DFT results

Formula; Space group; Case; Theory; Average volume per atom [Å³/atom]
Fe₃Ni₂; P4/mmm; +0.75% biaxial strain in the (100) plane; PET-OMat-S (machine-learned potential); 11.4